crystal, case, theory, remark, "adsorption energy for molecular (undissociated) adsorption, negative if favorable [eV]"
bare Ru(0001), "HfCl4 adsorbed on a full inhibitor layer of butanethiol (bound by BuSH → C4H9S* + ½ H2; 5.7 per nm²), less one molecule per cell,, 1.57 nm² cell", optB88-vdW//r²SCAN+rVV10, not checked against measurements, -0.57
methyl-functionalized amorphous SiO₂ (model of SiOCH) with 2.8 Si-CH₃/nm² and 1.4 OH/nm², "phenylphosphonic acid adsorbed, 1.45 nm² cell", optB88-vdW//r²SCAN+rVV10, not checked against measurements; one patch of a glass that a learned potential made; the slab may have a lower form, -1.62
a-Al₂O₃ (7.2 OH/nm²), "WCl5 adsorbed on a full inhibitor layer of acetylacetone (enol) (bound by Hacac + OH* → C5H7O2* + H2O; 3.6 per nm²), less one molecule per cell,, 1.11 nm² cell", rev-vdW-DF2//r²SCAN+rVV10, not checked against measurements; one patch of a glass that a learned potential made; the slab has a lower form, -0.95
amorphous Si3N4 with 4.3 NH2 and 4.3 NH per nm², "methoxo(methyl)bis(methylcyclopentadienyl)hafnium adsorbed on a full inhibitor layer of butanal (bound by butanal → C4H8O*; 0.9 per nm²), 1.16 nm² cell", optB88-vdW//r²SCAN+rVV10, not checked against measurements; one patch of a glass that a learned potential made; the slab has a lower form, -1.40
bare W(110) slab, "tetrakis(dimethylamido)hafnium adsorbed on a full inhibitor layer of hexanethiol (bound by HexSH → C6H13S* + ½ H2; 6.1 per nm²), less one molecule per cell,, 1.48 nm² cell", optB88-vdW//r²SCAN+rVV10, not checked against measurements; the reference layer relaxed to a lower form, -1.03